At the HISS level, the (010) face of Cu1 Nb1 O3 [P-1] (13.5 Å thin film) (remark: doubtful: it includes the strain energy of another functional's geometry) shows a surface energy of 0.62 J m⁻². According to vdW-DF-cx, the (010) face of β-NaFeO2-type zinc germanium nitride (16.0 Å thin film) (remark: doubtful: it includes the strain energy of another functional's geometry) has a surface energy of 2.04 J m⁻². According to r²SCAN+D3(BJ)-ATM+SOC, the (10-10) surface of La2PtAs2 [P63/mmc] (7.5 Å film) (remark: doubtful: it includes the strain energy of another functional's geometry) has a surface energy of 1.44 J m⁻². According to MACE-MPA-0 (machine-learned potential), the (110) surface of Co3GaAl2 [P4/mmm] (4.0 Å film) has a surface energy of 1.96 J m⁻². At the mBEEF level, the (110) face of Hf1 Zn3 Zr2 [P4/mmm] (11.6 Å thin film) (remark: doubtful: it includes the strain energy of another functional's geometry) shows a surface energy of 1.82 J m⁻². According to DFT-PBEsol, the (110) face of Sc1 Zn2 Zr1 [Fm-3m] (11.6 Å thin film) has a surface energy of 1.60 J m⁻². At the DFT-PBEsol level, the (10-10) surface of Sr3PtGa3Ge2 [P-62m] (6.2 Å film) shows a surface energy of 0.91 J m⁻². According to PET-OMAD-S (machine-learned potential), the (10-10) surface of InAl2C [P63/mmc] (5.4 Å film) has a surface energy of 0.93 J m⁻². At the BEEF-vdW level, the (11-20) face of Ca3 La2 [R-3m] (5.6 Å thin film) (remark: doubtful: it includes the strain energy of another functional's geometry) shows a surface energy of 0.70 J m⁻². According to MACE-MPA-0 (machine-learned potential), the (100) face of As1 Sc1 Y1 [P4/nmm] (8.1 Å thin film) has a surface energy of 1.05 J m⁻². At the MACE-MPA-0 (machine-learned potential) level, the (10-11) surface of FePt3 [P63/mmc] (9.7 Å film) shows a surface energy of 1.91 J m⁻². According to DFT-PBEsol, the (001) face of Cu4 Hf2 Ni3 [C2/m] (6.0 Å thin film) has a surface energy of 1.92 J m⁻². According to DFT-r2SCAN, the (010) face of Al2 Cu4 Ni1 [Cm] (7.1 Å thin film) has a surface energy of 1.79 J m⁻². According to DFT-r2SCAN, the (001) face of Ag2 Ge1 S4 Sr1 [I222] (11.4 Å thin film) has a surface energy of 0.39 J m⁻². According to EAM (force field), the (110) face of Pt4 W1 [I4/m] (4.4 Å thin film) has a surface energy of 2.34 J m⁻². At the MACE-MPA-0 (machine-learned potential) level, the (100) surface of TaAsTe [Immm] (7.1 Å film) shows a surface energy of 0.90 J m⁻².